{"compound": "monoclinic hafnium oxide", "system": "Br on the O site, charge +1, on the O site with 3 Hf at 2.04 to 2.14 Å, atom: O with 4 Hf at 2.02 to 2.27 Å, 4.4 Å from the defect", "method": "r2SCAN ΔSCF", "remark": "such values missed their lab check", "core-level O 1s binding-energy shift (relative to the same site in the perfect crystal) [eV]": 0.66, "core-level O 1s binding-energy shift (relative to the mean over O's sites in the perfect crystal) [eV]": 0.90, "initial-state part of the O 1s shift (relative to the same site in the perfect crystal) [eV]": 0.60, "final-state (screening) part of the O 1s shift (relative to the same site in the perfect crystal) [eV]": 0.06}